First-principles data

Within transition-state theory on rev-vdW-DF2//r2SCAN+rVV10, tetrakis(dimethylamido)titanium adsorbed on Cu (111), bare (simulation cell cross-section 0.88 nm²) (remark: this method missed its lab check on desorption; crowded by its periodic images) is found to have a log10 of the rate constant of molecular desorption in s⁻¹ (150 °C) of 11.0.
Tricarbonyl(2,3-dimethylbutadiene)ruthenium adsorbed on a full inhibitor layer of trimethoxy(propyl)silane (bound by Si(nPr)(OMe)3 + H* → SiC5H13O2* + CH4O; 2.8 per nm²) on amorphous SiO2 with 4.1 OH per nm² (1.45 nm² cell) was studied in transition-state theory on HSE06-D3(BJ)//r2SCAN+rVV10 (remark: not checked against measurements; one patch of a glass that a learned potential made; the slab has a lower form; with estimated vibrations), where its log10 of the rate constant of molecular desorption in s⁻¹ (150 °C) equals 12.5.
Tricarbonyl(trimethylenemethane)ruthenium adsorbed on a full inhibitor layer of butanethiol (bound by BuSH + OH* → C4H9S* + H2O; 5.2 per nm²) on OH-terminated amorphous InGaZnO$_{4}$ (6.9 OH nm⁻²) (simulation cell cross-section 1.16 nm²) was studied in transition-state theory on optB88-vdW//r2SCAN+rVV10 (remark: not checked against measurements; one patch of a glass that a learned potential made; the slab has a lower form; with estimated vibrations), where its log10 of the rate constant of molecular desorption in s⁻¹ (150 °C) equals 10.0, its log10 of the rate constant of molecular desorption in s⁻¹ (250 °C) equals 11.5 and its log10 of the rate constant of molecular desorption in s⁻¹ (350 °C) equals 12.5.
(1-ethyl-1,4-cyclohexadiene)(ethylbenzene)ruthenium adsorbed on a full inhibitor layer of acetylacetone (enol) (bound by Hacac → C5H7O2* + ½ H2; 3.4 per nm²), less one molecule per cell, on bare TiN(100) (1.78 nm² cell) was studied in transition-state theory on r2SCAN+rVV10 (remark: not checked against measurements; its electronic state is in doubt; with estimated vibrations), where its log10 of the rate constant of molecular desorption in s⁻¹ (150 °C) equals 12.0.
Bis(ethylcyclopentadienyl)ruthenium adsorbed on a full inhibitor layer of CF3COOH (bound by CF3COOH + NH2* → C2O2F3* + NH3; 3.4 per nm²) on a-Si$_{3}$N$_{4}$ with an areal density of 4.3 per nm² for NH$_{2}$ and 4.3 per nm² for NH (simulation cell cross-section 1.16 nm²) was studied in transition-state theory on HSE06-D3(BJ)//r2SCAN+rVV10 (remark: not checked against measurements; one patch of a glass that a learned potential made; the slab has a lower form; with estimated vibrations), where its log10 of the rate constant of molecular desorption in s⁻¹ (150 °C) equals 12.6.
Within transition-state theory on optB88-vdW//r2SCAN+rVV10, tetrakis(tert-butoxo)hafnium adsorbed on a full inhibitor layer of ethanol (bound by EtOH → C2H5O* + ½ H2; 6.7 per nm²) on W (110), bare (simulation cell cross-section 1.48 nm²) (remark: not checked against measurements; with estimated vibrations) is found to have a log10 of the rate constant of molecular desorption in s⁻¹ (150 °C) of 9.0, a log10 of the rate constant of molecular desorption in s⁻¹ (250 °C) of 11.2 and a log10 of the rate constant of molecular desorption in s⁻¹ (350 °C) of 12.8.
Within transition-state theory on r2SCAN+rVV10, tetrakis(dimethylamido)titanium adsorbed on a full inhibitor layer of (dimethylamino)trimethylsilane (bound by SiMe3(NMe2) → SiC5H14N* + ½ H2; 1.9 per nm²) on Ru (0001), bare (simulation cell cross-section 1.57 nm²) (remark: not checked against measurements; with estimated vibrations) is found to have a log10 of the rate constant of molecular desorption in s⁻¹ (150 °C) of 12.0.
A full inhibitor layer of 1,3-dimethylimidazol-2-ylidene (bound by IMe → IMe*) on OH-terminated amorphous Al$_{2}$O$_{3}$ (7.2 OH nm⁻²) (supercell area 1.11 nm², surface density 0.9 molecules per nm²) was studied in transition-state theory on ωB97M-V//r2SCAN+rVV10 (remark: r2SCAN+rVV10 missed its lab check on layers' densities and losses; one more molecule would fit; one patch of a glass that a learned potential made; the slab has a lower form), where its log10 of the rate constant of molecular desorption in s⁻¹ (150 °C) equals -3.3, its log10 of the rate constant of molecular desorption in s⁻¹ (250 °C) equals 0.8, its log10 of the rate constant of molecular desorption in s⁻¹ (350 °C) equals 3.5 and its log10 of the rate constant of molecular desorption in s⁻¹ (450 °C) equals 5.5.
Within transition-state theory on optB88-vdW//r2SCAN+rVV10, GeH4 adsorbed on H-terminated Si(110) (one H per top-layer Si atom) (simulation cell cross-section 1.25 nm²) (remark: not checked against measurements) is found to have a log10 of the rate constant of molecular desorption in s⁻¹ (150 °C) of 12.4, a log10 of the rate constant of molecular desorption in s⁻¹ (250 °C) of 12.6, a log10 of the rate constant of molecular desorption in s⁻¹ (350 °C) of 12.8 and a log10 of the rate constant of molecular desorption in s⁻¹ (450 °C) of 12.8.
Within transition-state theory on HSE06-D3(BJ)//r2SCAN+rVV10, HfCl4 adsorbed on a full inhibitor layer of butylphosphonic acid (bound by BuPO3H2 + OH* → PC4H10O3* + H2O; 4.5 per nm²), less one molecule per cell, on hydroxylated m-ZrO$_{2}$($\bar{1}$11) with 4.5 × 10¹⁴ bridging OH/cm² (simulation cell cross-section 1.33 nm²) (remark: not checked against measurements; a better pose may have been missed; the reference layer relaxed to a lower form; with estimated vibrations) is found to have a log10 of the rate constant of molecular desorption in s⁻¹ (150 °C) of 10.0, a log10 of the rate constant of molecular desorption in s⁻¹ (250 °C) of 11.3 and a log10 of the rate constant of molecular desorption in s⁻¹ (350 °C) of 12.1.
MoCl5 adsorbed on a full inhibitor layer of (dimethylamino)trimethylsilane (bound by SiMe3(NMe2) + H* → SiC3H9* + C2H7N; 2.5 per nm²) on amorphous Si2N2O with 1.7 NH2, 3.4 OH and 3.4 NH per nm² (1.18 nm² cell) was studied in transition-state theory on optB88-vdW//r2SCAN+rVV10 (remark: not checked against measurements; one patch of a glass that a learned potential made; the slab has a lower form; with estimated vibrations), where its log10 of the rate constant of molecular desorption in s⁻¹ (250 °C) equals 10.7, its log10 of the rate constant of molecular desorption in s⁻¹ (400 °C) equals 12.0 and its log10 of the rate constant of molecular desorption in s⁻¹ (550 °C) equals 12.8.
Tricarbonyl(trimethylenemethane)ruthenium adsorbed on a full inhibitor layer of bis(dimethylamino)dimethylsilane (bound by SiMe2(NMe2)2 + H* → SiC4H12N* + C2H7N; 3.1 per nm²) on OH-terminated amorphous Ta$_{2}$O$_{5}$ (4.7 OH nm⁻²) (simulation cell cross-section 1.27 nm²) was studied in transition-state theory on optB88-vdW//r2SCAN+rVV10 (remark: not checked against measurements; one patch of a glass that a learned potential made; the slab has a lower form; with estimated vibrations), where its log10 of the rate constant of molecular desorption in s⁻¹ (150 °C) equals 12.0.
Bis(tert-butylimido)bis(dimethylamido)molybdenum adsorbed on a full inhibitor layer of pyridine (bound by pyridine → C5H4N* + ½ H2; 4.6 per nm²), less one molecule per cell, on Mo (110), bare (simulation cell cross-section 1.54 nm²) was studied in transition-state theory on rev-vdW-DF2//r2SCAN+rVV10 (remark: not checked against measurements; its electronic state is in doubt; with estimated vibrations), where its log10 of the rate constant of molecular desorption in s⁻¹ (150 °C) equals 11.6.
Within transition-state theory on optB88-vdW//r2SCAN+rVV10, a full inhibitor layer of diethyl sulfide (bound by Et2S → Et2S*) on OH-terminated amorphous HfO$_{2}$ (6.7 OH nm⁻²) (supercell area 1.19 nm², surface density 2.5 molecules per nm²) (remark: r2SCAN+rVV10 missed its lab check on layers' densities and losses; one patch of a glass that a learned potential made; this layer may not form) is found to have a log10 of the rate constant of molecular desorption in s⁻¹ (150 °C) of 7.4, a log10 of the rate constant of molecular desorption in s⁻¹ (250 °C) of 9.2, a log10 of the rate constant of molecular desorption in s⁻¹ (350 °C) of 10.4 and a log10 of the rate constant of molecular desorption in s⁻¹ (450 °C) of 11.3.